Calculated properties

HoFe2Ge2 [I4/mmm] by r²SCAN, with independent particles -> film k at 365 nm 1.89, film n at 365 nm 2.63
trigonal AlNbTiC [P-3m1, no. 164] by r²SCAN, with independent particles -> film k at 365 nm 2.41, film n at 365 nm 3.14